DFT results

crystal & case & functional & result \\
\hline
solid Al2(NHtBu)2(NMe2)4 & molecular crystal, space group P21/c, 2 formula units per primitive cell & rev-vdW-DF2 & average Al–N bond length 1.894 Å; shortest intermolecular H···H distance 2.06 Å; shortest intermolecular C···H distance 2.81 Å; shortest intermolecular C···C distance 3.65 Å \\
solid Al(C2H7N)H3 (C2H7N has SMILES CNC) & molecular crystal, space group P21/c, 4 formula units per primitive cell & rev-vdW-DF2 & average Al–N bond length 2.054 Å; shortest intermolecular H···H distance 1.67 Å; shortest intermolecular N···H distance 2.69 Å; shortest intermolecular C···H distance 3.06 Å; shortest intermolecular Al···Al distance 2.84 Å \\
solid Al(C17H32N3)(Me)2 (C17H32N3 has SMILES CCN(CC)C(=NC1CCCCC1)[N-]C1CCCCC1) & molecular solid crystallizing in C2/c, primitive cell containing 2 formula units & rev-vdW-DF2 & average Al–N bond length 1.939 Å; average Al–C bond length 1.980 Å; shortest intermolecular H···H distance 2.19 Å; shortest intermolecular C···C distance 3.49 Å; shortest intermolecular C···H distance 2.92 Å \\
solid Al(hmds)(C7H13N)H2 (C7H13N has SMILES C1CN2CCC1CC2) & molecular solid, space group: P21/c, formula units per primitive cell: 4, packing: hypothetical, from the Ga analog & rev-vdW-DF2 & average Al–N bond length 1.951 Å; shortest intermolecular H···H distance 2.20 Å; shortest intermolecular C···H distance 2.84 Å; shortest intermolecular Si···H distance 3.34 Å; shortest intermolecular Al···C distance 4.11 Å \\